First-principles data

the gas-phase dissociative ionization e⁻ + LaCl2(OiPr) → LaCl(OiPr) + Cl⁺ + 2 e⁻
functional: r2SCAN-D4//ωB97X-D3(BJ)
remark: not checked against measurements
thermochemical reaction threshold ΔE(0 K): 18.26 eV

gas-phase dissociative ionization e⁻ + IrCp(CO)(OH2) → IrCp(CO)⁺ + H2O + 2 e⁻
functional: PBE0-D3(BJ)//ωB97X-D3(BJ)
remark: not checked against measurements
thermochemical reaction threshold ΔE(0 K): 7.74 eV

gas-phase dissociative electron attachment e⁻ + SiCpMe → SiCp⁻ (rearranged) + CH3
functional: PBE0-D3(BJ)//ωB97X-D3(BJ)
remark: not checked against measurements; a ground state's spin is unsure
thermochemical reaction threshold ΔE(0 K): 2.24 eV

the gas-phase dissociative electron attachment e⁻ + IrCl2(OH) → IrCl2⁻ + OH
functional: B2GP-PLYP-D3(BJ)//ωB97X-D3(BJ)
remark: not checked against measurements; a ground state's spin is unsure
thermochemical reaction threshold ΔE(0 K): -0.37 eV

EI fragmentation AlCl3(AsH3) + e⁻ → [AsH3]⁺ + AlCl3 + 2e⁻ (gas phase)
functional: CCSD(T)//ωB97X-D3(BJ)
remark: not checked against measurements
thermochemical reaction threshold ΔE(0 K): 10.30 eV

gas-phase dissociative ionization e⁻ + SeMe(CF3) → Se(CF3)⁺ + CH3 + 2 e⁻
functional: PBE0-D3(BJ)//ωB97X-D3(BJ)
remark: not checked against measurements
thermochemical reaction threshold ΔE(0 K): 12.67 eV

the gas-phase dissociative ionization e⁻ + AlCl3(NH3) → AlCl3 + NH3⁺ + 2 e⁻
functional: PBE0-D3(BJ)//ωB97X-D3(BJ)
remark: not checked against measurements
thermochemical reaction threshold ΔE(0 K): 11.61 eV

the gas-phase dissociative ionization e⁻ + ReBr3 → ReBr2⁺ + Br + 2 e⁻
functional: CCSD(T)//ωB97X-D3(BJ)
remark: not checked against measurements
thermochemical reaction threshold ΔE(0 K): 11.37 eV

gas-phase dissociative electron attachment e⁻ + HfMeF3 → HfMeF2⁻ + F
functional: ωB97M-V//ωB97X-D3(BJ)
remark: not checked against measurements
thermochemical reaction threshold ΔE(0 K): 6.23 eV

BBr2⁺ formation from gas-phase BBr2I (e⁻ + BBr2I → BBr2⁺ + I + 2e⁻)
functional: PBE0-D3(BJ)//ωB97X-D3(BJ)
remark: not checked against measurements
thermochemical reaction threshold ΔE(0 K): 10.60 eV

the gas-phase dissociative ionization e⁻ + InMe3(NMe3) → InMe3⁺ + NMe3 + 2 e⁻
functional: r2SCAN-D4//ωB97X-D3(BJ)
remark: not checked against measurements
thermochemical reaction threshold ΔE(0 K): 8.59 eV

the gas-phase dissociative electron attachment e⁻ + HfOF2 → HfOF + F⁻
functional: ωB97M-V//ωB97X-D3(BJ)
remark: not checked against measurements
thermochemical reaction threshold ΔE(0 K): 3.05 eV

gas-phase ion-pair dissociation e⁻ + WBr5 → WBr4⁺ + Br⁻ + e⁻
functional: r2SCAN-D4//ωB97X-D3(BJ)
remark: not checked against measurements
thermochemical reaction threshold ΔE(0 K): 6.53 eV

process ScCl3(PH3)(g) + e⁻ → ScCl2(PH3)(g) + Cl⁺(g) + 2e⁻
functional: ωB97M-V//ωB97X-D3(BJ)
remark: not checked against measurements
thermochemical reaction threshold ΔE(0 K): 18.13 eV

gas-phase ion-pair dissociation e⁻ + TiCl2Br → TiClBr⁺ + Cl⁻ + e⁻
functional: r2SCAN-D4//ωB97X-D3(BJ)
remark: not checked against measurements
thermochemical reaction threshold ΔE(0 K): 8.97 eV

SbF⁺ formation from gas-phase SbFCl (e⁻ + SbFCl → SbF⁺ + Cl + 2e⁻)
functional: ωB97M-V//ωB97X-D3(BJ)
remark: not checked against measurements
thermochemical reaction threshold ΔE(0 K): 11.91 eV

process TiF2(NH3)(g) + e⁻ → TiF(NH3)(g) + F⁺(g) + 2e⁻
functional: r2SCAN-D4//ωB97X-D3(BJ)
remark: not checked against measurements; a ground state's spin is unsure
thermochemical reaction threshold ΔE(0 K): 24.14 eV

gas-phase ion-pair formation e⁻ + WEtCl5 → WCl5⁻ + C2H5⁺ + e⁻
functional: B2GP-PLYP-D3(BJ)//ωB97X-D3(BJ)
remark: not checked against measurements
thermochemical reaction threshold ΔE(0 K): 5.90 eV

dissociative attachment process e + NbCl2 → Cl + NbCl⁻ in the gas phase
functional: ωB97M-V//ωB97X-D3(BJ)
remark: not checked against measurements; a ground state's spin is unsure
thermochemical reaction threshold ΔE(0 K): 3.99 eV

gas-phase dissociative ionization e⁻ + n-C3F7I → CF3CF2CFI⁺ + F + 2 e⁻, parent molecule: heptafluoro-1-iodopropane
functional: PBE0-D3(BJ)//ωB97X-D3(BJ)
thermochemical reaction threshold ΔE(0 K): 13.21 eV

gas-phase dissociative electron attachment e⁻ + GaCl2(OiPr) → GaCl(OiPr)⁻ + Cl
functional: B2GP-PLYP-D3(BJ)//ωB97X-D3(BJ)
remark: not checked against measurements
thermochemical reaction threshold ΔE(0 K): 1.53 eV

process MoF2Cl3(g) + e⁻ → MoFCl3(g) + F⁺(g) + 2e⁻
functional: r2SCAN-D4//ωB97X-D3(BJ)
remark: not checked against measurements
thermochemical reaction threshold ΔE(0 K): 21.34 eV

the gas-phase ion-pair formation e⁻ + ReO2(NMe2) → ReO(NMe2)⁺ + O⁻ + e⁻
functional: B2GP-PLYP-D3(BJ)//ωB97X-D3(BJ)
remark: not checked against measurements
thermochemical reaction threshold ΔE(0 K): 13.42 eV

process NbOCl2(g) + e⁻ → NbCl2(g) + O⁺(g) + 2e⁻
functional: ωB97M-V//ωB97X-D3(BJ)
remark: not checked against measurements
thermochemical reaction threshold ΔE(0 K): 21.00 eV

the gas-phase dissociative ionization e⁻ + AlEt → Al⁺ + C2H5 + 2 e⁻
functional: CCSD(T)//ωB97X-D3(BJ)
remark: not checked against measurements
thermochemical reaction threshold ΔE(0 K): 8.74 eV

gas-phase dissociative ionization e⁻ + MeN=CH2 → CH2NCH2⁺ + H + 2 e⁻, parent molecule: N-methylmethanimine
functional: B2GP-PLYP-D3(BJ)//ωB97X-D3(BJ)
remark: this method's mean absolute error is over its lab check's limit
thermochemical reaction threshold ΔE(0 K): 10.47 eV

gas-phase dissociative ionization e⁻ + Rh(EtCp)2 → Rh(EtCp) + EtCp⁺ + 2 e⁻
functional: ωB97M-V//ωB97X-D3(BJ)
remark: not checked against measurements; a ground state's spin is unsure
thermochemical reaction threshold ΔE(0 K): 11.70 eV

the gas-phase dissociative electron attachment e⁻ + GeH(OMe)2 → GeH(OMe)⁻ + OCH3
functional: B2GP-PLYP-D3(BJ)//ωB97X-D3(BJ)
remark: not checked against measurements
thermochemical reaction threshold ΔE(0 K): 1.63 eV

gas-phase dissociative electron attachment e⁻ + SiEt(OMe)2 → SiEt(OMe)⁻ + OCH3
functional: CCSD(T)//ωB97X-D3(BJ)
remark: not checked against measurements
thermochemical reaction threshold ΔE(0 K): 3.18 eV

Cl⁻ production by DEA to gas-phase Si(SiH3)Cl with Si(SiH3) as the neutral fragment
functional: PBE0-D3(BJ)//ωB97X-D3(BJ)
remark: not checked against measurements
thermochemical reaction threshold ΔE(0 K): 0.76 eV

gas-phase ion-pair formation e⁻ + CoMe(CO)3 → Co(CO)3⁺ + CH3⁻ + e⁻
functional: r2SCAN-D4//ωB97X-D3(BJ)
remark: not checked against measurements; a ground state's spin is unsure
thermochemical reaction threshold ΔE(0 K): 9.62 eV

the gas-phase dissociative electron attachment e⁻ + W(CF3)F5 → WF5⁻ + CF3
functional: PBE0-D3(BJ)//ωB97X-D3(BJ)
remark: not checked against measurements
thermochemical reaction threshold ΔE(0 K): -0.57 eV